formula; system; functional; remark; conduction band minimum below the vacuum level [eV]
GaGe2SbS5; two-dimensional structure; AM05; doubtful; 4.49
ordered TlCl0.5I0.5; two-dimensional structure, +3% biaxial strain in its plane; HSE06@PBE; doubtful; 2.71
ZrSnF6; two-dimensional structure; DFT (PBE); -; 2.05
Si3H; two-dimensional structure, +1% biaxial strain in its plane; DFT-LDA; -; 4.05
ordered MoS0.5Se1.5; two-dimensional structure, +1.6% biaxial strain in its plane; DFT (r2SCAN); doubtful; 4.52
molybdenum disulphide (MoS2); two-dimensional structure, +1.6% uniaxial strain in its plane, at right angles to a shortest lattice vector, other dimensions held; DFT-LDA; -; 4.36
CdO; sheet, -2.4% biaxial strain in its plane; rSCAN; -; 3.58
zinc telluride (ZnTe); two-dimensional structure; r2SCAN+rVV10; -; 4.05